Relaxed structures from a DFT study of these cases:
- an As vacancy with added NH near the interface of Al2O3 on cation-terminated In0.5Ga0.5As(001)
- an As vacancy near the interface of Al2O3 on cation-terminated In0.5Ga0.5As(001)

They can include metastable forms and reference structures, such as a clean host or a free molecule. Learned potentials proposed many of the starting structures, and made any amorphous part.

A periodic cell (Al58As47Ga28H3In28NO98, net moment 1 μB), relaxed in r2SCAN:
263
Lattice="11.849 0 0 0 11.7451 0 0.4268 0.5867 31.418" pbc="T T T"
In 6.532 5.646 0.016
In 0.477 0.123 0.058
Ga 9.105 3.15 0.097
O 7.901 10.61 0.125
Ga 2.673 3.334 0.245
In 11.448 6.612 0.268
In 6.156 0.074 0.46
Ga 2.921 9.183 0.849
Ga 8.997 9.289 0.85
As 4.4 4.761 1.523
As 7.669 1.829 1.663
As 10.276 4.724 1.663
As 7.552 7.487 1.747
As 1.698 1.685 1.826
As 1.565 7.485 1.831
As 10.569 10.796 1.888
As 4.441 10.641 2.002
In 0.075 3.238 3.138
In 5.949 3.292 3.087
Ga 9.048 0.387 3.235
Ga 3.129 6.11 3.2
Ga 8.907 6.096 3.248
In 6.024 8.986 3.296
In 0.107 9.135 3.326
Ga 3.033 0.369 3.397
As 1.719 4.664 4.648
As 7.664 10.565 4.639
As 4.49 1.818 4.724
As 10.337 1.858 4.732
As 7.549 4.653 4.703
As 4.363 7.614 4.75
As 10.321 7.594 4.685
As 1.713 10.57 4.8
In 0.12 6.154 6.138
In 6.069 0.275 6.154
In 11.921 0.329 6.186
Ga 3.078 3.248 6.17
Ga 8.952 3.256 6.203
In 6.01 6.16 6.192
Ga 3.054 9.11 6.247
Ga 8.989 9.1 6.151
As 1.7 1.798 7.633
As 10.35 4.715 7.64
As 7.618 7.652 7.637
As 10.339 10.566 7.64
As 7.624 1.76 7.669
As 4.432 4.686 7.671
As 1.676 7.626 7.666
As 4.444 10.594 7.655
Ga 3.069 0.34 9.097
Ga 8.998 0.295 9.126
In 11.936 3.235 9.126
Ga 3.055 6.151 9.105
Ga 8.996 6.191 9.11
In 6.017 9.106 9.125
In 11.918 9.097 9.138
In 6.049 3.24 9.166
As 1.667 10.636 10.539
As 4.423 1.782 10.616
As 10.365 1.759 10.615
As 1.681 4.719 10.587
As 7.676 4.726 10.622
As 4.427 7.591 10.568
As 10.357 7.599 10.631
As 7.622 10.572 10.576
Ga 3.017 9.105 11.91
Ga 8.954 9.084 12.043
In 6.087 0.344 12.058
In 11.952 0.302 12.124
Ga 3.036 3.267 12.054
Ga 9.074 3.277 12.115
In 11.96 6.127 12.142
In 6.038 6.167 12.099
As 4.434 10.496 13.337
As 7.643 1.869 13.532
As 1.626 7.793 13.491
As 10.267 10.57 13.499
As 1.688 1.843 13.575
As 4.368 4.733 13.565
As 7.66 7.599 13.577
As 10.507 4.615 13.73
Ga 3.102 11.96 14.744
Ga 3.066 6.402 14.888
In 6.037 9.18 14.908
Ga 9.04 0.409 14.972
In 5.971 3.253 15.038
In 11.643 8.974 15.037
Ga 9.083 6.141 15.086
In 12.015 3.059 15.417
H 2.453 4.295 15.942
As 1.58 10.58 16.126
As 4.58 1.382 16.293
As 7.518 10.781 16.322
As 7.736 4.513 16.51
As 4.541 7.635 16.461
As 10.506 1.35 16.719
N 1.899 3.925 16.723
As 10.428 7.407 16.736
Ga 2.848 9.048 17.485
Ga 8.808 9.098 17.486
Ga 3.071 2.616 17.631
In 6.519 6.411 17.739
Ga 8.977 2.734 18.008
In 1.771 5.646 17.98
O 1.57 7.733 18.133
In 6.14 0.345 18.27
O 7.408 8.146 18.375
In 1.013 11.673 18.41
O 1.709 1.884 18.707
O 7.86 1.475 18.941
O 4.291 3.3 18.91
O 2.791 10.208 18.97
H 9.607 3.696 19.052
O 8.716 10.168 19.148
O 3.388 5.957 19.431
O 4.39 0.7 19.591
O 0.868 4.586 19.64
Al 0.903 8.272 19.646
Al 4.654 4.775 19.74
O 6.076 5.834 19.748
Al 7.214 9.28 19.728
O 5.709 10.2 19.654
O 11.299 9.214 19.753
Al 1.2 2.879 20.063
Al 10.157 10.653 20.133
Al 4.047 10.782 20.101
O 11.734 11.617 20.127
Al 4.402 2.217 20.585
O 11.883 7.037 20.622
Al 8.033 1.465 20.744
O 11.506 2.488 20.795
O 2.296 8.3 20.795
O 6.295 2.199 20.906
Al 3.148 6.801 20.955
O 9.61 0.517 21.11
O 2.636 2.899 21.102
Al 0.505 5.466 21.131
O 7.215 8.209 21.185
O 4.781 4.025 21.344
Al 6.241 6.7 21.32
Al 10.915 8.39 21.419
O 8.585 3.095 21.499
O 9.569 9.636 21.505
Al 11.452 0.838 21.677
O 3.215 10.603 21.75
Al 10.32 3.27 21.9
Al 6.76 3.674 21.907
O 2.168 5.625 21.892
O 4.588 6.919 21.921
O 7.37 11.913 21.914
O 10.985 4.912 22.122
O 4.329 1.163 22.179
O 6.966 5.435 22.33
Al 2.162 9.241 22.34
O 1.283 0.918 22.404
Al 3.103 4.069 22.415
O 9.845 7.397 22.464
Al 8.445 8.586 22.525
O 0.346 9.105 22.47
Al 6.011 1.073 22.613
Al 9 11.471 22.803
Al 2.895 12.059 22.836
O 10.873 11.471 23.087
O 11.044 2.326 23.221
O 6.536 2.695 23.36
Al 10.315 6.004 23.417
O 2.866 8.08 23.533
O 1.631 3.761 23.585
O 4.185 4.755 23.669
O 8.526 9.976 23.711
Al 1.097 2.066 23.791
Al 3.812 6.556 23.787
O 7.59 7.689 23.845
Al 11.854 10.252 23.814
O 8.854 1.176 23.93
Al 7.327 5.978 24.014
O 1.843 10.347 24.01
O 8.994 5.163 24.196
O 6.196 0.456 24.378
O 2.832 1.29 24.358
O 11.762 6.354 24.392
Al 7.354 1.777 24.6
Al 1.197 5.11 24.711
O 5.274 6.811 24.719
Al 10.341 1.666 24.869
Al 2.421 8.963 25.017
Al 8.173 8.935 25.122
O 12.122 1.462 25.222
Al 5.071 4.665 25.22
O 6.835 4.798 25.226
O 2.643 5.955 25.216
O 11.044 9.553 25.21
O 6.363 9.544 25.403
O 9.478 7.569 25.552
Al 8.574 4.139 25.693
Al 11.41 7.768 25.674
O 10.267 3.356 25.759
Al 3.724 1.468 25.883
O 4.657 3.036 25.948
Al 5.408 8.152 25.884
Al 6.099 11.226 25.858
O 7.853 2.527 26.061
O 1.263 8.311 26.149
O 3.735 8.758 26.152
O 9.769 0.497 26.253
O 1.06 4.309 26.291
O 4.596 11.809 26.543
O 8.61 9.704 26.702
Al 10.305 10.507 26.683
Al 0.763 1.053 26.832
O 4.552 5.367 26.883
Al 2.642 5.113 27.004
O 11.163 6.571 27.03
O 12.115 11.177 27.041
O 2.417 1.497 27.118
Al 11.442 3.667 27.076
Al 9.396 6.655 27.054
O 6.6 7.47 27.064
O 8.753 5.04 27.239
O 6.97 12.057 27.203
Al 8.487 1.278 27.358
Al 2.615 8.114 27.549
Al 4.881 3.669 27.719
O 11.569 2.072 27.856
O 1.938 6.47 27.95
Al 7.648 8.839 28.039
Al 5.621 6.335 28.109
O 3.128 3.821 28.193
O 10.84 9.453 28.198
O 6.293 4.618 28.45
Al 12.131 6.216 28.433
O 4.188 7.582 28.354
O 6.075 9.711 28.436
Al 5.438 12.114 28.356
O 4.935 2.101 28.459
O 8.829 2.668 28.526
O 8.882 7.462 28.469
Al 12.226 10.424 28.604
Al 8.037 4.221 28.711
O 11.775 4.502 28.669
O 1.978 9.536 28.654
Al 3.102 1.963 28.754
O 9.258 12.051 28.808
O 3.732 11.91 29.144
Al 10.576 1.421 29.22
Al 5.198 8.567 29.414
Al 10.012 8.48 29.458
O 8.455 9.505 29.519
O 6.181 7.11 29.733
O 11.456 7.19 29.669
Al 3.034 10.478 29.747
O 11.771 11.781 29.704
Al 8.096 11.165 29.785
O 6.539 12.034 29.83
O 1.737 2.145 29.909
Al 0.653 3.55 30.015
O 8.339 4.755 30.424
O 10.906 2.69 30.559
O 4.18 9.376 30.569
H 4.135 3.283 30.68
O 1.502 4.671 31.057
O 10.477 8.821 31.176
O 2.143 10.782 31.231

A periodic cell (Al58As47Ga28H3In28NO98, net moment 1 μB), relaxed in r2SCAN:
263
Lattice="11.849 0 0 0 11.7451 0 0.4268 0.5867 31.418" pbc="T T T"
In 6.523 5.642 0.018
In 0.469 0.132 0.054
Ga 9.097 3.151 0.1
O 7.874 10.605 0.135
Ga 2.665 3.328 0.245
In 11.44 6.606 0.271
In 6.136 0.074 0.468
Ga 2.905 9.18 0.846
Ga 8.976 9.285 0.848
As 4.391 4.747 1.522
As 7.658 1.822 1.662
As 10.263 4.72 1.665
As 7.538 7.474 1.746
As 1.69 1.676 1.827
As 1.555 7.475 1.827
As 10.556 10.788 1.88
As 4.424 10.629 2.006
In 0.055 3.222 3.125
In 5.931 3.272 3.085
Ga 9.031 0.369 3.225
Ga 3.109 6.086 3.192
Ga 8.887 6.079 3.246
In 6.002 8.964 3.287
In 0.085 9.119 3.315
Ga 3.011 0.346 3.398
As 1.698 4.635 4.639
As 7.647 10.539 4.623
As 4.472 1.792 4.721
As 10.32 1.838 4.718
As 7.531 4.63 4.7
As 4.342 7.586 4.737
As 10.304 7.572 4.677
As 1.692 10.541 4.798
In 6.048 0.236 6.137
In 0.1 6.124 6.122
Ga 8.964 9.07 6.135
In 11.896 0.305 6.17
Ga 3.048 3.207 6.161
Ga 8.932 3.224 6.19
In 5.979 6.128 6.18
Ga 3.032 9.066 6.234
As 1.683 1.743 7.635
As 7.607 1.716 7.648
As 10.333 4.679 7.624
As 7.586 7.623 7.621
As 4.434 10.537 7.636
As 10.312 10.539 7.617
As 4.394 4.653 7.651
As 1.656 7.585 7.658
Ga 8.971 0.249 9.112
Ga 3.049 0.251 9.081
In 6.006 3.186 9.115
In 11.918 3.199 9.109
Ga 3.023 6.102 9.103
Ga 8.963 6.15 9.071
In 5.99 9.059 9.132
In 11.898 9.077 9.102
As 4.413 1.698 10.566
As 10.348 1.707 10.589
As 1.662 4.663 10.592
As 7.62 4.68 10.558
As 4.398 7.538 10.57
As 10.314 7.588 10.569
As 1.665 10.545 10.552
As 7.595 10.535 10.583
Ga 3.044 3.159 12.008
Ga 8.997 3.219 12.022
Ga 2.982 8.995 11.969
Ga 8.939 9.043 12.029
In 6.039 0.283 12.069
In 11.971 0.274 12.087
In 6.011 6.097 12.075
In 11.91 6.139 12.063
As 4.369 10.454 13.361
As 7.613 1.829 13.515
As 4.383 4.596 13.503
As 7.618 7.56 13.544
As 10.333 10.499 13.457
As 1.702 1.787 13.57
As 10.37 4.637 13.559
As 1.616 7.627 13.555
Ga 9.073 0.344 14.846
Ga 3.024 11.862 14.828
Ga 2.891 5.983 14.902
In 5.897 9.015 14.892
Ga 9 6.08 15.031
In 5.973 3.226 15.074
In 0.236 3.374 15.131
In 11.749 8.991 15.067
N 1.732 4.824 16.002
As 7.591 10.627 16.14
As 4.655 1.27 16.296
As 4.394 7.403 16.347
As 1.594 10.558 16.325
As 10.453 1.668 16.48
H 2.403 4.189 16.452
As 7.662 4.572 16.555
As 10.363 7.385 16.651
Ga 2.869 8.85 17.545
Ga 8.781 9.057 17.513
In 0.609 5.719 17.733
In 6.379 6.472 17.798
In 0.379 0.418 18.037
Ga 8.947 2.88 18.007
O 1.451 7.71 18.137
In 6.472 11.963 18.094
Ga 3.453 1.906 18.188
O 7.308 8.228 18.407
O 1.637 2.078 18.569
O 7.946 1.523 18.924
O 4.444 3.237 19.012
H 9.693 3.767 19.034
O 3.308 9.848 18.953
O 8.741 10.208 19.097
O 3.482 5.981 19.467
O 4.039 0.802 19.627
O 0.82 4.657 19.679
Al 0.871 8.261 19.667
O 5.914 10.552 19.718
Al 4.658 4.778 19.775
O 6.143 5.793 19.795
O 11.288 9.243 19.81
Al 7.246 9.369 19.785
Al 1.217 2.982 20.041
O 11.688 11.693 19.984
Al 10.164 10.67 20.13
Al 4.107 10.82 20.095
O 11.808 7.056 20.646
Al 4.435 2.26 20.71
Al 8.051 1.478 20.756
O 11.528 2.515 20.778
O 2.236 8.283 20.824
O 6.312 2.165 20.926
Al 3.168 6.817 20.92
O 9.621 0.538 21.102
O 2.644 2.957 21.104
Al 0.511 5.519 21.173
O 7.176 8.259 21.205
Al 6.233 6.714 21.342
O 4.823 4.024 21.408
O 8.598 3.117 21.486
Al 10.893 8.421 21.451
O 9.512 9.662 21.49
Al 11.474 0.856 21.614
O 3.234 10.6 21.737
Al 10.34 3.294 21.898
Al 6.761 3.693 21.918
O 2.172 5.674 21.926
O 7.412 11.919 21.943
O 4.587 6.959 21.954
O 4.366 1.131 22.203
O 10.984 4.938 22.155
Al 2.163 9.246 22.331
O 1.295 0.931 22.373
Al 3.087 4.122 22.438
O 6.973 5.458 22.358
O 9.821 7.435 22.498
O 0.338 9.119 22.5
Al 6.05 1.065 22.639
Al 8.42 8.616 22.551
Al 9.027 11.485 22.808
Al 2.893 12.043 22.838
O 10.898 11.48 23.033
O 11.059 2.35 23.218
O 6.567 2.701 23.367
Al 10.309 6.035 23.436
O 1.626 3.784 23.595
O 2.868 8.12 23.553
O 4.176 4.79 23.687
O 8.547 9.999 23.735
Al 1.095 2.08 23.77
Al 3.814 6.595 23.774
Al 11.867 10.288 23.82
O 8.883 1.192 23.941
O 7.573 7.72 23.871
Al 7.323 6.004 24.037
O 1.859 10.396 24.004
O 8.991 5.198 24.225
O 2.833 1.315 24.343
O 6.228 0.468 24.397
O 11.763 6.386 24.401
Al 7.383 1.791 24.612
Al 1.196 5.138 24.718
O 5.265 6.828 24.742
Al 10.355 1.702 24.876
Al 2.431 9.01 25.024
Al 8.178 8.961 25.142
O 12.129 1.468 25.211
Al 5.064 4.712 25.232
O 6.832 4.82 25.246
O 2.64 5.98 25.232
O 11.053 9.593 25.217
O 6.367 9.568 25.423
O 9.484 7.603 25.563
Al 8.572 4.163 25.704
Al 11.419 7.802 25.677
O 10.272 3.38 25.763
Al 3.72 1.501 25.872
Al 5.409 8.176 25.898
Al 6.103 11.249 25.876
O 4.648 3.07 25.952
O 7.861 2.548 26.075
O 1.27 8.35 26.152
O 3.741 8.799 26.164
O 9.777 0.525 26.269
O 1.055 4.336 26.3
O 4.598 11.846 26.544
O 8.615 9.732 26.72
Al 10.311 10.533 26.692
Al 0.765 1.078 26.829
O 4.551 5.394 26.901
Al 2.641 5.141 27.006
O 11.17 6.6 27.033
O 2.418 1.525 27.114
Al 11.441 3.693 27.083
Al 9.404 6.678 27.057
O 6.606 7.491 27.074
O 12.12 11.203 27.05
O 8.764 5.06 27.25
O 6.97 12.081 27.222
Al 8.49 1.296 27.368
Al 2.618 8.142 27.549
Al 4.878 3.696 27.721
O 11.572 2.096 27.859
O 1.942 6.498 27.957
Al 7.656 8.855 28.05
Al 5.625 6.355 28.115
O 3.122 3.847 28.199
O 10.847 9.473 28.206
Al 12.136 6.238 28.434
O 4.194 7.61 28.354
Al 5.433 12.151 28.362
O 4.931 2.131 28.468
O 8.846 2.687 28.536
O 6.299 4.636 28.453
O 8.888 7.478 28.476
O 6.09 9.727 28.456
Al 12.231 10.446 28.61
Al 8.042 4.237 28.714
O 11.773 4.527 28.678
O 1.982 9.559 28.658
Al 3.097 1.991 28.752
O 9.25 12.069 28.823
O 3.73 11.935 29.148
Al 10.567 1.446 29.218
Al 5.201 8.584 29.421
Al 10.018 8.496 29.463
O 8.465 9.52 29.531
O 6.175 7.121 29.744
O 11.461 7.208 29.673
Al 3.038 10.499 29.749
O 11.764 11.802 29.708
Al 8.083 11.177 29.79
O 6.53 12.056 29.838
O 1.733 2.163 29.91
Al 0.648 3.566 30.018
O 8.333 4.763 30.432
O 10.903 2.704 30.565
O 4.179 9.393 30.573
H 4.128 3.274 30.685
O 1.495 4.678 31.072
O 10.469 8.816 31.189
O 2.136 10.79 31.231

A periodic cell (Al58As47Ga28H3In28NO98, charge -1), relaxed in r2SCAN:
263
Lattice="11.849 0 0 0 11.7451 0 0.4268 0.5867 31.418" pbc="T T T"
In 0.466 0.13 0.047
In 6.52 5.631 0.017
Ga 9.098 3.145 0.098
O 7.876 10.597 0.12
Ga 2.658 3.327 0.252
In 11.441 6.593 0.268
In 6.138 0.064 0.457
Ga 2.904 9.177 0.842
Ga 8.973 9.275 0.841
As 4.381 4.746 1.535
As 7.651 1.817 1.663
As 10.254 4.715 1.67
As 1.672 1.677 1.832
As 1.549 7.476 1.833
As 7.528 7.474 1.751
As 10.546 10.783 1.882
As 4.42 10.63 2.004
In 11.888 3.219 3.15
In 5.922 3.267 3.099
Ga 9.02 0.362 3.239
Ga 3.099 6.087 3.214
Ga 8.878 6.08 3.257
In 5.992 8.965 3.303
In 0.074 9.118 3.328
Ga 3 0.345 3.403
As 7.629 10.542 4.649
As 4.454 1.792 4.736
As 10.302 1.832 4.741
As 1.679 4.638 4.664
As 7.518 4.632 4.712
As 10.291 7.573 4.693
As 4.332 7.591 4.759
As 1.68 10.545 4.81
In 6.022 0.239 6.175
In 11.884 0.303 6.202
Ga 3.026 3.201 6.192
Ga 8.91 3.224 6.217
In 0.084 6.135 6.162
In 5.97 6.128 6.209
Ga 8.949 9.069 6.166
Ga 3.013 9.073 6.265
As 10.316 4.678 7.649
As 10.3 10.536 7.647
As 1.67 1.73 7.677
As 7.572 1.731 7.682
As 4.36 4.667 7.669
As 1.631 7.609 7.697
As 7.577 7.621 7.655
As 4.402 10.545 7.679
Ga 8.952 0.256 9.134
In 11.907 3.204 9.145
Ga 2.998 6.117 9.146
Ga 8.96 6.15 9.12
Ga 3.012 0.234 9.172
In 5.948 3.196 9.153
In 5.966 9.059 9.165
In 11.881 9.099 9.179
As 4.35 1.729 10.631
As 10.333 1.707 10.603
As 1.636 4.681 10.628
As 7.568 4.697 10.573
As 4.36 7.562 10.614
As 10.334 7.563 10.631
As 7.583 10.535 10.593
As 1.622 10.544 10.684
Ga 8.96 3.225 12.008
Ga 8.94 9.043 12.042
In 6.006 0.283 12.069
Ga 2.951 3.178 12.109
In 5.991 6.141 12.114
Ga 2.942 8.944 12.113
In 11.933 0.346 12.213
In 11.935 6.127 12.19
As 4.306 10.528 13.389
As 7.655 1.764 13.484
As 4.431 4.569 13.527
As 10.317 10.461 13.503
As 10.278 4.631 13.555
As 7.583 7.627 13.566
As 1.546 1.955 13.74
As 1.716 7.457 13.769
Ga 2.982 12.005 14.837
In 5.953 9.202 14.89
Ga 9.008 12.002 14.91
In 6.032 3.134 15.02
Ga 8.974 6.122 15.036
In 11.773 8.938 15.08
Ga 3.283 5.871 15.243
In 11.729 3.497 15.469
As 4.513 1.451 16.325
As 1.617 10.559 16.279
As 7.435 10.783 16.313
As 4.579 7.588 16.4
As 10.381 1.488 16.549
As 7.675 4.528 16.524
As 10.347 7.407 16.67
N 2.796 4.873 16.898
Ga 3.208 3.046 17.537
In 0.728 5.512 17.515
Ga 2.852 8.85 17.537
Ga 8.774 9.128 17.467
H 3.284 5.439 17.606
In 6.487 6.454 17.799
In 0.558 0.446 18.03
Ga 8.904 2.778 17.993
O 1.466 7.609 18.078
In 6.088 0.393 18.294
O 1.663 2.259 18.413
O 7.431 8.174 18.421
O 7.849 1.496 18.93
O 4.45 3.31 18.937
H 9.666 3.679 19.003
O 3.136 9.866 18.985
O 8.79 10.2 19.098
O 3.599 6.025 19.449
O 4.336 0.69 19.594
O 0.811 4.698 19.575
Al 0.899 8.227 19.602
O 5.872 10.348 19.719
Al 4.75 4.801 19.781
O 6.24 5.784 19.813
Al 7.301 9.335 19.763
O 11.357 9.268 19.794
Al 1.228 3.017 19.949
O 11.735 11.738 19.955
Al 4.117 10.741 20.091
Al 10.216 10.684 20.091
Al 4.409 2.22 20.554
O 11.808 7.063 20.611
Al 8.058 1.484 20.735
O 11.567 2.545 20.75
O 2.239 8.247 20.815
O 6.316 2.192 20.911
Al 3.202 6.81 20.906
O 2.649 2.948 21.012
O 9.649 0.554 21.078
Al 0.519 5.523 21.098
O 7.242 8.242 21.207
Al 6.279 6.725 21.346
O 4.822 4.018 21.379
Al 10.932 8.435 21.42
O 8.614 3.121 21.474
O 9.563 9.686 21.483
Al 11.505 0.874 21.585
O 3.246 10.586 21.744
Al 10.359 3.299 21.863
Al 6.767 3.699 21.899
O 2.189 5.637 21.852
O 4.618 6.958 21.948
O 7.417 11.939 21.921
O 11.009 4.942 22.114
O 4.341 1.186 22.172
Al 2.171 9.23 22.312
O 1.316 0.935 22.358
Al 3.124 4.092 22.375
O 6.986 5.455 22.367
O 9.863 7.447 22.487
Al 8.465 8.62 22.537
O 0.358 9.116 22.495
Al 6.034 1.1 22.583
Al 9.051 11.484 22.767
Al 2.916 12.052 22.811
O 10.923 11.494 23.023
O 11.077 2.359 23.192
O 6.573 2.714 23.352
Al 10.339 6.029 23.402
O 2.879 8.101 23.538
O 1.662 3.771 23.563
Al 1.114 2.077 23.75
O 4.19 4.783 23.66
O 8.567 10.006 23.719
Al 3.845 6.587 23.751
Al 11.883 10.289 23.805
O 8.898 1.186 23.915
O 7.604 7.723 23.862
Al 7.352 6.007 24.032
O 1.866 10.382 24.01
O 9.021 5.204 24.213
O 2.842 1.297 24.337
O 6.219 0.476 24.364
O 11.785 6.373 24.387
Al 7.394 1.783 24.573
Al 1.225 5.123 24.686
O 5.287 6.825 24.728
Al 10.37 1.694 24.843
Al 2.441 8.995 25.007
Al 8.197 8.967 25.124
O 12.142 1.473 25.194
Al 5.081 4.701 25.206
O 6.852 4.82 25.237
O 2.661 5.969 25.217
O 11.068 9.589 25.205
O 6.381 9.57 25.411
O 9.502 7.606 25.559
O 10.284 3.371 25.746
Al 8.589 4.155 25.684
Al 11.432 7.792 25.659
Al 6.109 11.256 25.844
Al 3.731 1.494 25.856
O 4.659 3.065 25.937
Al 5.425 8.174 25.88
O 7.873 2.536 26.044
O 1.283 8.338 26.143
O 3.754 8.788 26.149
O 9.792 0.518 26.248
O 1.072 4.326 26.274
O 4.609 11.842 26.535
O 8.628 9.73 26.709
Al 10.326 10.527 26.674
Al 0.776 1.075 26.809
O 4.567 5.389 26.884
Al 2.654 5.137 26.983
O 11.185 6.592 27.021
Al 9.419 6.671 27.045
O 12.131 11.201 27.04
O 2.429 1.52 27.103
Al 11.457 3.689 27.059
O 6.614 7.491 27.067
O 8.78 5.052 27.235
O 6.979 12.075 27.2
Al 8.501 1.289 27.338
Al 2.629 8.136 27.534
Al 4.889 3.692 27.703
O 11.584 2.093 27.843
O 1.956 6.49 27.944
Al 7.668 8.851 28.035
Al 5.634 6.35 28.102
O 3.134 3.844 28.184
O 10.86 9.468 28.199
O 4.202 7.605 28.348
Al 5.443 12.148 28.343
O 6.312 4.63 28.439
Al 12.15 6.233 28.422
O 4.94 2.129 28.456
O 8.859 2.679 28.514
O 8.9 7.471 28.464
O 6.104 9.72 28.459
O 1.992 9.557 28.648
Al 0.392 10.446 28.599
Al 3.105 1.99 28.738
Al 8.054 4.231 28.698
O 11.788 4.52 28.659
O 9.255 12.063 28.804
O 3.74 11.931 29.137
Al 10.567 1.448 29.197
Al 5.209 8.577 29.417
Al 10.029 8.49 29.452
O 8.479 9.516 29.517
O 6.178 7.109 29.74
O 11.475 7.2 29.665
Al 3.047 10.496 29.74
O 11.767 11.802 29.698
Al 8.089 11.172 29.772
O 6.538 12.057 29.823
O 1.743 2.161 29.901
Al 0.653 3.561 30.004
O 8.337 4.751 30.422
O 10.905 2.703 30.551
O 4.184 9.387 30.569
H 4.125 3.276 30.694
O 1.492 4.676 31.063
O 10.466 8.802 31.184
O 2.141 10.791 31.221
